DFT results

Formula	Symmetry	Case	Functional	Remark	Result
Nb2CuSb3	P-4m2, tetragonal	-	DFT-HSE06	-	lowest ω_opt(Γ) (< 0 if imaginary) 94.07 1/cm
Ba2AlTaO6 (barium aluminum tantalate)	Fm-3m, cubic	-	r²SCAN+D3(BJ)-ATM	-	lowest ω_opt(Γ) (< 0 if imaginary) 142.0 1/cm; mean electronic dielectric constant ε∞ 4.331; zero-frequency electronic refractive index (directional average) 2.081; ne − no 0.000
NaCoO2	P4/nmm	-	HISS	not the ground state	lowest ω_opt(Γ) (< 0 if imaginary) 97.45 1/cm
CdBe3Te4	P-43m, cubic	-	DFT-PBEsol	-	lowest ω_opt(Γ) (< 0 if imaginary) 62.21 1/cm
Re2SSeTe2	P3m1, trigonal	-	r²SCAN+D3(BJ)	-	lowest ω_opt(Γ) (< 0 if imaginary) 23.25 1/cm
Co2FeAl	Fm-3m	-3% biaxial strain in the (001) plane, other dimensions held	HISS	-	lowest ω_opt(Γ) (< 0 if imaginary) 250.3 1/cm
NaCs4NBr2	R-3m	-	MACE-MPA-0 (machine-learned potential)	-	lowest ω_opt(Γ) (< 0 if imaginary) -28.53 1/cm
α2-GaTi3	-	-	DFT-HSE06	-	lowest ω_opt(Γ) (< 0 if imaginary) 151.3 1/cm